Simulation summary

| Compound | Case | Theory | Average volume per atom [Å^3/atom] |
|---|---|---|---|
| D022 VAl3 | at 3 gigapascals | r2SCAN | 14.1 |